Crystal & Case & Method & Remark & Shortest Hf–O bond length [Å] & Maximum bond distance r$_{max}$(Hf–O) [Å] & Hf(surface)-C(adsorbate) bond distance [Å] \\
\hline
hydroxylated m-HfO$_{2}$($\bar{1}$11) with terminal and bridging OH coverages of 2.3 and 2.3 nm⁻² & surface Hf atom (bonded to 6 O, and to C of the adsorbate; 1.6 Å below the adsorbate-free surface's top heavy atom) beside intact adsorbed hexafluorobutadiene, at a coverage of 0.76/nm² & r²SCAN+rVV10 & a bond of the surface opens & 2.07 & 2.26 & 2.37 \\